DFT results

Compound, Symmetry, System, Method, Remark, Result
Cu1 Pb1 Y1, "P6₃/mmc, hexagonal", -, r2SCAN, -, calculated band gap 0.0 eV
Co3 Nb3 Pt2, "Pmm2, orthorhombic", -, PBEsol, -, density of states within about 0.2 eV of the Fermi level 1.010 states/eV per atom; spin polarisation near the Fermi level -22.07 %; largest spin moment on one atom 1.465 μB
I4 In2 Sn1, "C2/m, monoclinic", -, PBEsol, -, calculated band gap 1.3 eV
Fe1 La1 O6 Ti2, "R3, rhombohedral", -, PBEsol, -, volume 11 Å³/atom
Nb1 Pt4 Se8 Te2, "P3m1, trigonal", -, PET-OMat-S (machine-learned potential), doubtful: it includes the strain energy of another functional's geometry, formation energy -0.4 eV/atom
Cu4 Eu1 P3, "P4/mmm, tetragonal", -, r2SCAN, -, bulk modulus 111 GPa
Pr2Zr2O5S2, I4/mmm, at 5 GPa, HSE06, -, largest spin moment on one atom 1.901 μB
Bi1 Cu1 Sr1, "P4/nmm, tetragonal", -, r2SCAN, -, lowest optical phonon at the zone centre (negative if imaginary) -29.51 cm⁻¹